Simulation summary

| formula | case | functional | remark | shift in adsorption energy vs. the clean surface (positive if weaker) [eV] |
|---|---|---|---|---|
| Rh(acac)(cod) adsorbed on Rh(211) precovered with 4.5 Si per nm² | 1.78 nm² cell, acac: acetylacetonate, cod: 1,5-cyclooctadiene | RPBE//rev-vdW-DF2 | the same calculation in rev-vdW-DF2 missed its lab check on clean surfaces; the clean surface was searched harder than the layer; it binds differently on the clean surface | -0.04 |
| Al(CH₃)₃ adsorbed on a (0001) ruthenium surface already carrying 2.5 acetylacetonate groups per square nanometer | 1.59 nm² cell, acac: acetylacetonate | rev-vdW-DF2 | this method missed its lab check on clean surfaces; an adsorbed state may be short-lived; the clean surface's cell may differ in width; it binds differently on the clean surface | 0.82 |
| SiH₃CH₃* on Co/Si-terminated CoSi(100) with 1.9 EtCp/nm² | 1.56 nm² of surface per periodic cell | r²SCAN+rVV10//rev-vdW-DF2 | the same calculation in rev-vdW-DF2 missed its lab check on clean surfaces; it may split as it lands; the slab's lower magnetic state isn't used; the clean surface's cell may differ in width | 0.13 |
| SiHCl2 adsorbed on Si-terminated MnP-type RhSi(011) (axes b < a < c) precovered with 4.4 PF3 per nm² | 1.58 nm² cell | r²SCAN+rVV10//rev-vdW-DF2 | the same calculation in rev-vdW-DF2 missed its lab check on clean surfaces; an adsorbed state may be short-lived | 1.19 |
| COOH on C₆H₆/Mo(110) at a precoverage of 1.7 C₆H₆/nm² | 1.75 nm² of surface per periodic cell | RPBE//rev-vdW-DF2 | the same calculation in rev-vdW-DF2 missed its lab check on clean surfaces; the clean surface's cell may differ in width | 0.04 |
| atomic H coadsorbed with acetylacetonate on Ir(211) (acac preadsorbed at 1.6 per nm²) | 1.82 nm² cell, acac: acetylacetonate | optB88-vdW//rev-vdW-DF2 | the same calculation in rev-vdW-DF2 missed its lab check on clean surfaces; the layer has a lower arrangement that the search missed; the search may have missed a lower arrangement of the layer; the clean surface's cell may differ in width | 0.02 |
| SiH₂I₂ adsorbed on silicon-terminated CoSi₂(111) with a precoverage of 3.4 ethylcyclopentadienyl per nm² | 1.49 nm² of surface per periodic cell | rev-vdW-DF2 | this method missed its lab check on clean surfaces; the layer has a lower arrangement that the search missed; the clean surface's cell may differ in width | 0.05 |
| Mo(CO)₆ on Si-terminated tetragonal MoSi₂(112) with 4.8 preadsorbed I atoms per nm² | 1.65 nm² of surface per periodic cell | RPBE//rev-vdW-DF2 | the same calculation in rev-vdW-DF2 missed its lab check on clean surfaces; an adsorbed state may be short-lived; it binds differently on the clean surface | -0.33 |